HSE03 gives InCu2Au3 [P-6m2] (remark: doubtful) a near-Fermi-level density of states (DOS, window half-width ≈ 0.2 eV) of 0.237 states/eV per atom.

PBEsol predicts that CoMo4P [I422] (same cell size and shape as Ta4CoP) has a near-Fermi-level density of states (DOS, window half-width ≈ 0.2 eV) of 1.113 states/eV per atom, a Drude plasma energy ħω_p averaged over directions of 2.463 eV, an ab-plane unscreened plasma frequency of 2.433 eV, an ωp ∥ c of 2.523 eV, a direction-averaged resistivity scaling figure of merit (ρ0λ) of 17.35 10⁻¹⁶ Ω m² and a product of resistivity and electron mean free path in the ab plane of 17.81 10⁻¹⁶ Ω m².

WC predicts that NbWTiC3 [P3m1] has a near-Fermi-level density of states (DOS, window half-width ≈ 0.2 eV) of 0.376 states/eV per atom.

SCAN gives CuRuCaSi2 [I-4m2] a near-Fermi-level density of states (DOS, window half-width ≈ 0.2 eV) of 0.512 states/eV per atom.

PBEsol gives NiCu6Zn [P4/mmm] a near-Fermi-level density of states (DOS, window half-width ≈ 0.2 eV) of 0.352 states/eV per atom, a VRH shear modulus G of 61.43 GPa, a VRH Young's modulus of 164.3 GPa, a C11 of 273.6 GPa, a C12 of 82.07 GPa and a C13 of 147.4 GPa.

HSE06 gives ZnCoZrSc [P4mm] (+4.5% shear, axes [001] and [100]) a near-Fermi-level density of states (DOS, window half-width ≈ 0.2 eV) of 0.449 states/eV per atom, a spin polarization around the Fermi energy of -9.66 %, a max. atomic spin moment ms of 1.791 Bohr magnetons, a strain energy Es of 8.939 meV per atom and a tangential stress of 3.550 GPa.

rVV10 gives TaPd2 [Immm] a near-Fermi-level density of states (DOS, window half-width ≈ 0.2 eV) of 0.619 states/eV per atom and an avg. Fermi velocity vF of 4.947 10⁵ m/s.

LDA predicts that CuCaAsN [P4/nmm] has a near-Fermi-level density of states (DOS, window half-width ≈ 0.2 eV) of 0.195 states/eV per atom.